First-principles data

Calculations on Mg<sub>4</sub>B<sub>6</sub>O<sub>13</sub> (space group I-43m, no. 217) with r2SCAN yield a ΔE<sub>f</sub> of -2.78 eV per atom.